Relaxed structures from a DFT study of these cases:
- a C vacancy with added 2 H near the interface of nitrided SiO2 on the polar faces of 4H-SiC
- a C vacancy near the interface of nitrided SiO2 on the polar faces of 4H-SiC

They can include metastable forms and reference structures, such as a clean host or a free molecule. Learned potentials proposed many of the starting structures, and made any amorphous part.

A periodic cell (C82H5N13O62Si122, charge -2), relaxed in r2SCAN:
284
Lattice="11.0972 0 0 -0.4268 11.089 0 -0.4669 -0.38 26.8402" pbc="T T T"
C 7.995 0.707 0.539
C 2.035 2.064 0.712
C 3.296 7.294 0.696
C 0.218 7.953 0.689
C 10.138 2.945 0.795
C 6.348 6.523 0.757
N 5.015 1.383 0.914
C 1.224 5.063 0.859
N 8.387 8.789 0.88
N 5.416 9.569 0.859
N 2.459 10.254 0.933
N 10.553 10.975 0.891
N 7.105 3.616 0.961
N 4.204 4.29 0.964
N 9.26 5.83 0.998
Si 9.74 1.138 1.314
Si 5.037 7.859 1.29
Si 2.004 8.556 1.339
Si 10.057 9.293 1.304
Si 7.115 10.008 1.259
Si 1.587 0.327 1.368
Si 6.69 1.911 1.353
Si 3.769 2.594 1.367
Si 0.773 3.338 1.43
Si 8.785 4.142 1.437
Si 5.852 4.782 1.44
Si 2.954 5.519 1.43
Si 8.059 7.081 1.409
Si 4.149 10.762 1.365
Si -0.149 6.255 1.472
C 1.589 0.382 3.245
C 9.695 1.137 3.208
C 6.723 1.864 3.232
C 5.005 7.777 3.195
C 2.003 8.501 3.225
C 10.138 9.243 3.208
C 7.144 10.031 3.175
C 4.155 10.738 3.241
C 3.724 2.596 3.252
C 0.756 3.338 3.288
C 8.842 4.093 3.295
C 5.866 4.833 3.299
C 2.893 5.567 3.288
C -0.11 6.292 3.313
C 7.991 7.061 3.276
Si 6.295 0.146 3.874
Si 3.299 0.874 3.896
Si 0.313 1.608 3.894
Si 8.42 2.357 3.895
Si 5.437 3.094 3.904
Si 2.464 3.832 3.918
Si 10.558 4.565 3.929
Si 7.567 5.333 3.93
Si 4.593 6.067 3.913
Si 1.602 6.789 3.914
Si 9.702 7.544 3.915
Si 6.71 8.302 3.867
Si 3.721 9.011 3.87
Si 0.735 9.743 3.885
Si 8.851 10.491 3.853
C 6.303 0.145 5.752
C 3.306 0.877 5.775
C 0.316 1.608 5.773
C 8.429 2.355 5.778
C 5.444 3.097 5.784
C 2.458 3.836 5.79
C 10.559 4.572 5.798
C 7.568 5.329 5.802
C 4.589 6.067 5.791
C 1.598 6.791 5.788
C 9.7 7.542 5.793
C 6.706 8.287 5.767
C 3.724 9.008 5.761
C 0.742 9.739 5.771
C 8.854 10.482 5.75
Si 1.605 0.369 6.422
Si 9.709 1.111 6.406
Si 6.723 1.861 6.417
Si 3.737 2.6 6.418
Si 0.747 3.334 6.417
Si 8.845 4.087 6.414
Si 5.86 4.828 6.43
Si 2.881 5.564 6.423
Si -0.115 6.307 6.42
Si 7.99 7.057 6.428
Si 5.001 7.792 6.427
Si 2.023 8.517 6.437
Si 10.137 9.264 6.427
Si 7.144 10.006 6.41
Si 4.167 10.737 6.402
C 4.197 10.746 8.244
C 1.614 0.367 8.284
C 9.711 1.103 8.277
C 6.726 1.872 8.295
C 3.741 2.605 8.284
C 0.743 3.337 8.285
C 8.836 4.093 8.278
C 5.853 4.828 8.31
C 2.88 5.559 8.292
C -0.127 6.31 8.287
C 7.988 7.053 8.312
C 4.996 7.787 8.307
C 2.022 8.506 8.303
C 10.139 9.266 8.312
C 7.149 10.001 8.292
Si 8.002 0.634 8.939
Si 5.013 1.367 8.935
Si 2.044 2.073 8.911
Si 10.105 2.838 8.875
Si 7.137 3.597 8.94
Si 1.165 5.092 8.901
Si 9.272 5.809 8.939
Si 6.271 6.56 8.95
Si -0.073 -0.101 8.966
Si 4.145 4.325 8.955
Si 3.28 7.284 8.963
Si 0.313 8.024 8.968
Si 8.428 8.785 8.95
Si 5.431 9.518 8.954
Si 2.515 10.245 9.022
H 1.697 9.816 10.58
C 10.082 2.838 10.722
C 7.996 0.644 10.831
C 5.002 1.405 10.817
C 2.034 2.09 10.758
C 7.132 3.606 10.831
C 1.146 5.099 10.761
C 9.245 5.791 10.837
C 6.259 6.563 10.841
C 8.414 8.794 10.841
C 5.405 9.525 10.835
C -0.068 -0.089 10.864
C 4.14 4.332 10.861
C 3.249 7.243 10.854
C 0.223 7.965 10.873
Si 0.728 3.323 11.171
Si 9.734 1.136 11.443
Si 6.688 1.873 11.436
Si 8.851 4.061 11.439
Si 7.977 7.062 11.436
Si 7.092 10.013 11.446
Si 3.934 10.779 11.408
Si 3.696 2.597 11.458
Si 5.853 4.835 11.472
Si 2.831 5.539 11.485
Si -0.15 6.258 11.495
Si 4.952 7.796 11.47
Si 1.919 8.473 11.524
Si 10.128 9.291 11.482
H 3.094 9.487 11.504
Si 1.745 0.343 11.579
C 0.714 3.329 12.9
C 9.709 1.18 13.343
C 6.669 1.893 13.314
C 7.979 7.069 13.308
C 7.095 10.023 13.344
C 3.67 2.615 13.386
C 8.882 4.058 13.363
C 5.885 4.845 13.393
C 2.806 5.51 13.434
C 4.939 7.744 13.403
C 1.92 8.469 13.433
C 10.098 9.319 13.406
C 4.115 10.737 13.386
C -0.156 6.251 13.457
C 1.548 0.447 13.631
Si 6.223 0.164 13.938
Si 0.341 1.845 13.944
Si 8.39 2.364 13.921
Si 2.195 3.745 13.902
Si -0.393 4.39 13.913
Si 7.642 5.339 13.921
Si 3.651 9.01 13.923
Si 8.79 10.563 13.943
Si 3.313 0.889 14.046
Si 5.403 3.135 13.98
Si 4.531 5.985 14.041
Si 9.66 7.591 13.96
Si 6.669 8.281 13.959
Si 1.539 6.73 14.096
Si 0.696 9.763 14.109
C 0.707 3.351 15.221
H 6.687 8.263 15.443
O 7.923 5.458 15.549
O 8.384 2.205 15.571
O 3.477 8.924 15.567
O 8.55 10.743 15.593
N 6.302 0.425 15.704
O 3.636 1.005 15.684
O 4.547 5.706 15.698
N 9.497 7.769 15.688
N 5.38 3.124 15.756
N 1.604 6.771 15.893
N 0.722 9.418 15.872
Si 7.921 0.765 16.184
Si 5.069 1.485 16.298
H 0.693 3.345 16.311
Si 2.121 8.417 16.292
Si 8.963 6.32 16.435
Si 4.997 4.511 16.716
Si -0.633 8.76 16.723
O 10.317 5.435 16.755
Si 0.583 6.244 17.194
O 6.097 5.175 17.734
O 7.933 0.876 17.775
O 3.899 3.948 17.828
O 8.203 6.779 17.765
O 0.002 7.668 17.769
O 2.585 8.393 17.832
O 4.94 1.547 17.93
O 9.729 9.671 17.858
Si 6.855 6.353 18.523
O 1.143 5.644 18.629
Si 3.998 2.607 18.739
O 5.939 7.681 18.701
O 0.276 0.648 18.822
O 2.521 1.986 18.959
Si 9.997 10.475 19.22
Si 7.62 0.4 19.267
O 6.033 10.348 19.336
Si 2.461 8.847 19.353
O 2.065 10.416 19.373
Si 1.722 0.739 19.551
Si 5.526 8.847 19.743
O 9.004 -0.205 19.814
O 7.414 5.822 19.945
Si 0.669 6.384 20.024
O 3.938 8.793 20.007
O 7.389 1.746 20.137
O 10.125 6.232 20.133
O 1.43 7.839 20.115
O 4.603 2.833 20.221
O -0.39 9.815 20.566
Si 8.787 5.532 20.749
O 8.913 3.901 20.864
O 6.217 8.452 21.148
O 1.415 0.873 21.157
Si 7.903 2.716 21.335
O 1.173 5.654 21.393
Si 5.114 2.628 21.732
Si 0.206 10.686 21.819
O 6.536 3.393 21.907
O 5.428 1.084 22.147
O 8.561 6.14 22.223
O 7.599 10.42 22.163
O 8.637 1.84 22.49
Si 6.6 9.208 22.505
O 10.525 0.064 22.77
O 3.976 3.127 22.752
O 1.26 9.921 22.789
Si 8.967 0.335 22.997
Si 1.28 5.789 22.993
O 5.307 9.822 23.25
O 2.334 6.929 23.438
Si 5.28 0.253 23.529
O 1.823 4.382 23.549
Si 7.722 6.61 23.497
O 7.323 8.163 23.459
O 6.392 5.702 23.665
O -0.11 6.135 23.73
O 3.719 0.238 23.865
Si 3.177 3.669 24.037
Si 2.035 10.37 24.149
O 8.621 0.016 24.564
O 4.585 7.323 24.662
O 6.146 0.882 24.765
O 4.193 4.689 24.775
Si 5.291 5.87 24.827
O 8.631 6.537 24.81
Si 2.989 7.531 24.782
O 2.575 9.068 24.912
O 1.503 0.139 25.114
O 2.646 2.537 25.06
Si 10.123 6.055 25.1
O -0.05 2.165 25.202
O 8.277 2.37 25.339
O 9.982 4.47 25.448
Si 7.605 0.87 25.516
Si 1.424 1.657 25.686
Si 9.739 2.914 25.825
O 2.537 6.713 26.112
O -0.285 7.152 26.112
O 6.125 5.882 26.2
H 0.802 4.69 26.609

A periodic cell (C82H5N13O62Si122, charge -2), relaxed in r2SCAN:
284
Lattice="11.0972 0 0 -0.4268 11.089 0 -0.4669 -0.38 26.8402" pbc="T T T"
C 7.997 0.711 0.54
C 2.038 2.069 0.712
C 3.299 7.298 0.698
C 0.221 7.959 0.69
C 10.14 2.95 0.795
C 6.351 6.528 0.758
N 5.018 1.389 0.915
C 1.227 5.07 0.861
N 8.391 8.795 0.88
N 5.419 9.574 0.859
N 2.462 10.26 0.934
N 10.556 10.98 0.891
N 7.108 3.623 0.961
N 4.206 4.298 0.966
N 9.266 5.837 1
Si 9.741 1.144 1.313
Si 5.04 7.864 1.291
Si 2.008 8.562 1.339
Si 10.06 9.299 1.305
Si 7.118 10.014 1.259
Si 1.589 0.333 1.369
Si 6.692 1.917 1.353
Si 3.771 2.601 1.367
Si 0.776 3.345 1.429
Si 8.789 4.149 1.436
Si 5.855 4.788 1.442
Si 2.956 5.526 1.435
Si 8.063 7.087 1.41
Si 4.153 10.768 1.366
Si -0.144 6.263 1.475
C 1.591 0.389 3.246
C 9.696 1.145 3.206
C 6.725 1.871 3.232
C 5.008 7.783 3.197
C 2.008 8.508 3.227
C 10.142 9.25 3.209
C 7.147 10.037 3.176
C 4.159 10.744 3.242
C 3.726 2.604 3.252
C 0.759 3.348 3.287
C 8.846 4.102 3.295
C 5.87 4.839 3.299
C 2.896 5.576 3.294
C -0.103 6.301 3.318
C 7.996 7.068 3.277
Si 6.299 0.153 3.874
Si 3.302 0.881 3.895
Si 0.313 1.618 3.888
Si 8.422 2.366 3.892
Si 5.439 3.1 3.904
Si 2.467 3.84 3.921
Si 10.562 4.576 3.931
Si 7.57 5.34 3.929
Si 4.596 6.073 3.914
Si 1.607 6.801 3.923
Si 9.706 7.551 3.917
Si 6.714 8.308 3.867
Si 3.725 9.017 3.872
Si 0.739 9.749 3.886
Si 8.854 10.498 3.852
C 8.858 10.49 5.749
C 6.308 0.151 5.753
C 3.309 0.884 5.773
C 0.312 1.623 5.763
C 8.429 2.366 5.775
C 5.446 3.102 5.783
C 2.461 3.845 5.794
C 10.563 4.588 5.8
C 7.57 5.336 5.801
C 4.594 6.071 5.792
C 1.606 6.808 5.804
C 9.705 7.551 5.795
C 6.711 8.292 5.766
C 3.731 9.014 5.764
C 0.747 9.748 5.772
Si 1.599 0.385 6.407
Si 9.707 1.123 6.397
Si 6.725 1.868 6.416
Si 3.739 2.605 6.42
Si 0.746 3.347 6.414
Si 8.849 4.098 6.414
Si 5.863 4.831 6.43
Si 2.889 5.574 6.431
Si -0.108 6.322 6.429
Si 7.995 7.062 6.428
Si 5.008 7.794 6.426
Si 10.142 9.272 6.427
Si 7.149 10.011 6.407
Si 4.171 10.742 6.402
Si 2.033 8.537 6.455
C 4.204 10.745 8.246
C 1.599 0.389 8.252
C 9.702 1.117 8.267
C 6.727 1.875 8.292
C 3.742 2.604 8.286
C 0.741 3.355 8.281
C 8.84 4.105 8.278
C 5.857 4.826 8.309
C 2.891 5.571 8.3
C -0.112 6.333 8.298
C 7.997 7.054 8.312
C 5.008 7.781 8.305
C 2.041 8.538 8.34
C 10.146 9.273 8.312
C 7.156 10 8.291
Si -0.094 -0.086 8.945
Si 7.996 0.636 8.934
Si 5.018 1.36 8.943
Si 2.032 2.082 8.89
Si 10.102 2.849 8.87
Si 7.143 3.597 8.94
Si 1.175 5.106 8.903
Si 9.288 5.82 8.944
Si 5.442 9.503 8.942
Si 4.15 4.322 8.959
Si 6.283 6.552 8.951
Si 3.3 7.294 8.988
Si 0.337 8.053 8.989
Si 8.438 8.782 8.95
Si 2.509 10.296 9.023
H 1.613 10.279 10.491
C 2.001 2.075 10.738
C 10.074 2.844 10.717
C -0.188 -0.073 10.848
C 7.966 0.634 10.825
C 5 1.333 10.816
C 7.143 3.591 10.83
C 1.164 5.109 10.762
C 9.288 5.809 10.841
C 6.289 6.525 10.843
C 8.433 8.773 10.842
C 5.453 9.447 10.829
C 4.144 4.296 10.862
C 3.297 7.233 10.879
C 0.327 8.042 10.889
Si 0.723 3.336 11.159
Si 9.671 1.154 11.44
Si 6.668 1.854 11.428
Si 3.694 2.541 11.44
Si 8.863 4.072 11.437
Si 7.998 7.045 11.44
Si 7.117 9.992 11.449
Si 3.999 10.569 11.386
Si 1.523 0.372 11.535
Si 5.861 4.803 11.473
Si 2.85 5.531 11.494
Si -0.093 6.307 11.496
Si 4.992 7.739 11.485
Si 10.141 9.286 11.484
H 3.038 0.138 11.59
Si 2.087 8.603 11.577
C 0.719 3.314 12.887
C 9.702 1.171 13.342
C 6.669 1.87 13.308
C 7.996 7.048 13.312
C 7.11 10 13.343
C 3.672 2.575 13.366
C 8.89 4.045 13.362
C 5.895 4.814 13.394
C 2.823 5.479 13.443
C 4.968 7.708 13.42
C 10.112 9.302 13.41
C 4.132 10.674 13.376
C -0.133 6.242 13.458
C 1.96 8.431 13.485
C 1.54 0.409 13.576
Si 6.23 0.136 13.929
Si 0.337 1.829 13.927
Si 8.385 2.352 13.921
Si 2.206 3.713 13.889
Si -0.383 4.378 13.903
Si 7.65 5.32 13.924
Si 8.8 10.547 13.945
Si 3.32 0.845 14.001
Si 5.401 3.104 13.972
Si 4.548 5.954 14.049
Si 9.677 7.572 13.964
Si 6.692 8.257 13.968
Si 3.681 8.967 13.963
Si 1.562 6.703 14.111
Si 0.719 9.723 14.108
C 0.714 3.314 15.207
H 6.718 8.254 15.452
O 3.628 0.954 15.644
O 8.371 2.195 15.571
O 7.929 5.44 15.551
O 3.525 8.878 15.611
O 8.554 10.736 15.592
N 6.299 0.397 15.694
N 5.361 3.09 15.749
O 4.563 5.68 15.705
N 9.512 7.748 15.691
N 1.618 6.73 15.912
N 0.745 9.39 15.876
Si 7.914 0.75 16.18
Si 5.05 1.446 16.28
H 0.7 3.298 16.298
Si 2.144 8.378 16.297
Si 8.97 6.301 16.44
Si 5.002 4.479 16.718
Si -0.613 8.736 16.726
O 10.32 5.411 16.762
Si 0.589 6.216 17.207
O 6.103 5.142 17.737
O 7.922 0.86 17.771
O 3.9 3.921 17.829
O 8.198 6.762 17.763
O 0.004 7.64 17.777
O 2.581 8.357 17.847
O 4.91 1.506 17.911
O 9.748 9.654 17.853
Si 6.852 6.331 18.523
O 1.142 5.618 18.646
Si 3.988 2.574 18.732
O 5.927 7.655 18.705
O 0.259 0.639 18.836
O 2.506 1.968 18.955
Si 9.992 10.453 19.222
Si 7.612 0.374 19.261
O 6.018 10.328 19.326
Si 2.453 8.828 19.36
O 2.049 10.395 19.364
Si 1.712 0.721 19.553
Si 5.517 8.828 19.741
O 8.988 -0.25 19.802
O 7.412 5.81 19.948
Si 0.665 6.367 20.034
O 3.93 8.78 20.016
O 7.39 1.719 20.135
O 10.122 6.217 20.137
O 1.422 7.823 20.128
O 4.6 2.792 20.212
O -0.396 9.801 20.573
Si 8.784 5.513 20.75
O 8.909 3.882 20.855
O 6.213 8.444 21.147
O 1.42 0.853 21.162
Si 7.899 2.699 21.328
O 1.169 5.637 21.403
Si 5.109 2.61 21.727
Si 0.203 10.673 21.825
O 6.529 3.379 21.892
O 5.427 1.07 22.151
O 8.563 6.113 22.228
O 7.598 10.411 22.163
O 8.631 1.831 22.49
Si 6.6 9.198 22.503
O 3.972 3.121 22.743
O 10.523 0.059 22.772
O 1.254 9.908 22.799
Si 8.964 0.327 22.998
Si 1.28 5.782 23
O 5.312 9.811 23.258
O 2.336 6.923 23.44
O 7.329 8.15 23.449
Si 5.281 0.241 23.534
Si 7.726 6.598 23.497
O 1.824 4.377 23.56
O 6.395 5.691 23.668
O -0.108 6.134 23.737
O 3.719 0.225 23.867
Si 3.18 3.661 24.035
Si 2.032 10.361 24.155
O 8.619 0.01 24.565
O 4.587 7.316 24.661
O 6.145 0.877 24.769
O 4.199 4.678 24.773
Si 5.293 5.862 24.828
O 8.632 6.535 24.814
Si 2.991 7.524 24.783
O 2.574 9.06 24.919
O 1.504 0.135 25.12
O 2.653 2.527 25.058
Si 10.124 6.056 25.105
O -0.046 2.165 25.202
O 8.281 2.367 25.337
Si 7.606 0.869 25.516
O 9.984 4.47 25.451
Si 1.427 1.655 25.686
Si 9.741 2.913 25.824
O 2.543 6.707 26.116
O -0.284 7.155 26.115
O 6.125 5.881 26.202
H 0.807 4.7 26.611

A periodic cell (C82H5N13O62Si122, charge -2), relaxed in r2SCAN:
284
Lattice="11.0972 0 0 -0.4268 11.089 0 -0.4669 -0.38 26.8402" pbc="T T T"
C 7.986 0.703 0.535
C 2.027 2.061 0.707
C 3.288 7.29 0.692
C 0.21 7.951 0.683
C 10.129 2.942 0.789
C 6.34 6.519 0.754
N 5.006 1.379 0.91
C 1.216 5.062 0.852
N 8.377 8.786 0.876
N 5.407 9.565 0.855
N 2.451 10.251 0.928
N 10.544 10.972 0.885
N 7.095 3.611 0.957
N 4.195 4.286 0.96
N 9.252 5.827 0.992
Si 9.729 1.135 1.307
Si 6.68 1.906 1.349
Si 5.029 7.855 1.286
Si 1.996 8.553 1.334
Si 10.047 9.29 1.298
Si 7.105 10.005 1.256
Si 1.578 0.324 1.362
Si 3.76 2.59 1.363
Si 0.765 3.337 1.423
Si 8.776 4.139 1.431
Si 5.843 4.778 1.436
Si 2.945 5.516 1.426
Si 8.051 7.078 1.406
Si 4.14 10.759 1.361
Si -0.157 6.253 1.466
C 1.579 0.38 3.239
C 9.681 1.135 3.199
C 6.711 1.859 3.23
C 3.714 2.592 3.248
C 4.996 7.773 3.191
C 1.995 8.498 3.22
C 10.128 9.241 3.201
C 7.132 10.029 3.174
C 4.145 10.734 3.238
C 0.747 3.339 3.279
C 8.832 4.091 3.289
C 5.857 4.829 3.294
C 2.885 5.564 3.284
C -0.118 6.29 3.307
C 7.983 7.058 3.272
Si 8.841 10.489 3.847
Si 6.282 0.142 3.876
Si 3.29 0.87 3.892
Si 0.298 1.61 3.879
Si 8.407 2.355 3.889
Si 5.427 3.09 3.901
Si 2.455 3.829 3.914
Si 10.548 4.565 3.923
Si 7.558 5.33 3.924
Si 4.585 6.063 3.908
Si 1.593 6.786 3.909
Si 9.693 7.541 3.909
Si 6.702 8.299 3.863
Si 3.713 9.007 3.866
Si 0.725 9.739 3.876
C 8.842 10.482 5.744
C 6.285 0.139 5.76
C 3.295 0.872 5.771
C 0.295 1.615 5.751
C 8.411 2.356 5.772
C 5.432 3.092 5.781
C 2.449 3.832 5.787
C 10.548 4.575 5.792
C 7.558 5.327 5.797
C 4.583 6.062 5.786
C 1.592 6.788 5.783
C 9.693 7.541 5.787
C 6.7 8.283 5.762
C 3.718 9.002 5.758
C 0.732 9.736 5.76
Si 1.582 0.375 6.394
Si 9.692 1.115 6.39
Si 6.707 1.856 6.418
Si 3.726 2.592 6.418
Si 0.734 3.337 6.404
Si 8.834 4.087 6.409
Si 5.852 4.822 6.426
Si 2.876 5.562 6.418
Si -0.12 6.31 6.416
Si 7.984 7.054 6.422
Si 4.997 7.785 6.421
Si 2.017 8.517 6.431
Si 10.129 9.263 6.419
Si 7.134 10.002 6.407
Si 4.146 10.726 6.416
C 1.569 0.387 8.232
C 9.685 1.113 8.26
C 6.704 1.861 8.297
C 3.731 2.591 8.287
C 0.73 3.347 8.273
C 8.826 4.096 8.274
C 5.849 4.818 8.306
C 2.884 5.556 8.288
C -0.124 6.319 8.285
C 7.989 7.049 8.307
C 5.001 7.774 8.302
C 2.021 8.503 8.295
C 10.136 9.267 8.305
C 7.139 9.992 8.292
C 4.164 10.723 8.273
Si -0.106 -0.086 8.933
Si 7.985 0.63 8.931
Si 2.019 2.074 8.883
Si 10.094 2.843 8.863
Si 7.13 3.585 8.937
Si 1.167 5.099 8.891
Si 9.28 5.813 8.934
Si 6.278 6.545 8.947
Si 8.431 8.779 8.945
Si 4.993 1.335 8.955
Si 4.143 4.312 8.953
Si 3.291 7.282 8.963
Si 0.332 8.038 8.971
Si 5.423 9.498 8.951
Si 2.431 10.26 9.014
C 2.008 2.1 10.733
C 10.078 2.848 10.711
C -0.155 -0.061 10.827
C 7.974 0.632 10.826
C 4.979 1.298 10.834
C 7.136 3.579 10.829
C 1.169 5.114 10.752
C 9.293 5.81 10.833
C 6.298 6.525 10.839
C 8.446 8.778 10.838
C 5.453 9.452 10.839
C 4.151 4.295 10.859
C 3.316 7.228 10.855
C 0.356 8.042 10.867
Si 0.723 3.35 11.157
Si 9.686 1.156 11.429
Si 6.665 1.838 11.436
Si 8.863 4.072 11.431
Si 8.008 7.05 11.434
Si 3.698 2.545 11.45
Si 5.866 4.804 11.471
Si 2.856 5.53 11.485
Si -0.084 6.314 11.481
Si 5.002 7.739 11.482
Si 10.169 9.292 11.468
Si 7.127 9.994 11.453
Si 4.023 10.545 11.51
H 3.07 0.179 11.634
Si 1.541 0.434 11.552
Si 2.155 8.595 11.557
H 1.446 10.007 11.582
C 0.728 3.326 12.886
C 9.717 1.18 13.333
C 6.682 1.874 13.316
C 8.011 7.056 13.306
C 3.684 2.587 13.377
C 8.9 4.055 13.355
C 5.906 4.82 13.392
C 2.833 5.489 13.434
C -0.121 6.255 13.445
C 4.983 7.711 13.417
C 10.135 9.314 13.396
C 7.129 10.006 13.35
C 4.169 10.69 13.448
C 1.984 8.443 13.473
C 1.554 0.442 13.606
Si 0.346 1.85 13.939
Si 8.402 2.362 13.917
Si 2.214 3.727 13.889
Si -0.374 4.395 13.895
Si 7.661 5.329 13.918
Si 8.823 10.556 13.941
Si 6.264 0.147 13.965
Si 3.336 0.864 14.037
Si 5.417 3.113 13.978
Si 4.559 5.96 14.044
Si 9.693 7.585 13.954
Si 6.708 8.261 13.967
Si 3.7 8.968 13.973
Si 1.574 6.716 14.102
Si 0.738 9.738 14.102
C 0.718 3.34 15.207
O 7.94 5.452 15.546
H 6.728 8.251 15.452
O 8.406 2.211 15.569
O 3.542 8.868 15.619
O 8.589 10.752 15.59
N 6.34 0.417 15.725
O 3.655 0.978 15.678
O 4.566 5.685 15.7
N 9.525 7.762 15.681
N 5.388 3.103 15.754
N 1.625 6.74 15.903
N 0.761 9.399 15.87
Si 7.958 0.77 16.192
Si 5.086 1.464 16.3
H 0.703 3.331 16.297
Si 2.155 8.383 16.299
Si 8.98 6.316 16.431
Si 5.012 4.491 16.717
Si -0.6 8.749 16.719
O 10.328 5.424 16.755
Si 0.597 6.226 17.199
O 6.113 5.157 17.732
O 7.979 0.882 17.783
O 3.91 3.932 17.827
O 8.209 6.778 17.755
O 0.015 7.651 17.77
O 2.587 8.359 17.849
O 9.759 9.665 17.848
O 4.948 1.53 17.931
Si 6.864 6.345 18.515
O 1.149 5.627 18.638
Si 4.006 2.591 18.739
O 5.939 7.668 18.692
O 0.277 0.645 18.835
O 2.529 1.97 18.96
Si 10.008 10.459 19.219
Si 7.636 0.385 19.264
O 6.04 10.34 19.311
Si 2.467 8.832 19.361
O 2.064 10.4 19.366
Si 1.728 0.726 19.555
Si 5.534 8.841 19.73
O 9.007 -0.246 19.813
O 7.423 5.818 19.938
Si 0.674 6.372 20.03
O 3.948 8.792 20.01
O 7.404 1.725 20.142
O 10.131 6.225 20.135
O 1.439 7.825 20.129
O 4.611 2.823 20.219
O -0.378 9.8 20.566
Si 8.792 5.524 20.747
O 8.916 3.893 20.86
O 6.234 8.453 21.132
O 1.428 0.856 21.163
Si 7.911 2.706 21.336
O 1.175 5.636 21.397
Si 5.117 2.618 21.732
Si 0.212 10.672 21.821
O 6.541 3.379 21.906
O 5.424 1.073 22.142
O 8.56 6.128 22.221
O 7.595 10.424 22.167
O 8.649 1.837 22.494
Si 6.601 9.204 22.496
O 3.978 3.122 22.75
O 10.528 0.051 22.767
O 1.261 9.904 22.793
Si 8.972 0.33 23
Si 1.28 5.78 22.995
O 5.301 9.808 23.236
O 2.332 6.924 23.437
O 7.323 8.157 23.448
Si 5.278 0.238 23.522
Si 7.72 6.604 23.492
O 1.824 4.375 23.555
O 6.389 5.697 23.661
O -0.112 6.127 23.729
O 3.717 0.227 23.863
Si 3.179 3.661 24.037
Si 2.033 10.36 24.151
O 8.628 0.011 24.567
O 4.582 7.316 24.661
O 6.147 0.866 24.757
O 4.195 4.679 24.775
Si 5.289 5.863 24.825
O 8.627 6.536 24.806
Si 2.986 7.523 24.781
O 2.574 9.06 24.918
O 1.499 0.133 25.111
O 2.646 2.526 25.056
Si 10.118 6.051 25.096
O -0.055 2.161 25.197
O 8.27 2.365 25.334
O 9.974 4.465 25.443
Si 7.602 0.863 25.513
Si 1.419 1.652 25.681
Si 9.732 2.909 25.818
O 2.533 6.703 26.109
O -0.29 7.148 26.107
O 6.123 5.877 26.198
H 0.796 4.691 26.602
